crystal; case; method; remark; result
amorphous HfO2 surface with an OH density of 6.7 nm⁻²; "reaction HfCl4 → HfCl3* + Cl* at a full inhibitor layer of methanethiol (bound by MeSH + OH* → CH3S* + H2O; 3.3 per nm²), slab cell with a surface area of 1.19 nm²"; optB88-vdW//r²SCAN+rVV10; "not checked against measurements; one patch of a glass that a learned potential made"; ΔEr for forming the adsorbed products from the non-interacting reactants -1.30 eV
α-cristobalite SiO2(101) with 4.9 Si-H per nm²; "reaction HfCp(NMe2)3 → Hf(C5H5)(NMe2)2* + NMe2* (opening one of the surface's Si-O bonds; HfCp(NMe2)3 = (cyclopentadienyl)tris(dimethylamido)hafnium), 1.63 nm² cell"; HSE06-D3(BJ)//r²SCAN+rVV10; "r2SCAN+rVV10 missed its lab check on barriers; a lower path may exist"; "activation barrier from the adsorbed state 2.88 eV; apparent barrier (transition state vs. separated reactants) 2.12 eV"
Ru(0001) with O adatoms occupying 25% of the hcp hollow sites in a (2×2) array; "MoCl5 adsorbed on a full inhibitor layer of aniline (bound by aniline → C6H6N* + ½ H2; 4.0 per nm²), less one molecule per cell,, slab cell with a surface area of 1.76 nm²"; r²SCAN+rVV10; not checked against measurements; adsorption energy of the intact molecule, negative when bound -3.70 eV
bare TiN(100); "reaction [C6H6N]* + Si2Cl6 → Cl* + [C6H6N]Si(SiCl3)Cl2 at a full inhibitor layer of aniline (bound by aniline → C6H6N* + ½ H2; 4.5 per nm²), 1.78 nm² cell, gas at 10 Pa"; transition-state theory on r²SCAN+rVV10; "not checked against measurements; a higher saddle may lie on the way; its electronic state is in doubt; with estimated vibrations"; "Arrhenius activation energy for reaction from the adsorbed state (400 °C) 2.51 eV; log10 of the prefactor of the reaction from the adsorbed state in s⁻¹ at 400 °C 11.8; log10 of the forward rate constant from the adsorbed state (s⁻¹) at 400 °C -7.1"
(2×1) oxygen-covered W(110) surface (½ ML in threefold sites); "reaction Hf(NMe2)4 → C8H23HfN4* + H* (by C-H scission, on the surface's metal atoms; Hf(NMe2)4 = tetrakis(dimethylamido)hafnium) at a full inhibitor layer of butanethiol (bound by BuSH → C4H9S* + ½ H2; 5.3 per nm²), less one molecule per cell,, A = 1.70 nm², P = 10 Pa"; transition-state theory on optB88-vdW//r²SCAN+rVV10; "not checked against measurements; a product has no bond to the surface, and might desorb; assumes that the H is carried off; the reference layer relaxed to a lower form; with estimated vibrations"; "log10 of the site-normalised net rate (s⁻¹) at 150 °C, parallel reactions not considered -22.0; log10 of the site-normalised net rate (s⁻¹) at 250 °C, parallel reactions not considered -19.1; log10 of the site-normalised net rate (s⁻¹) at 350 °C, parallel reactions not considered -17.2"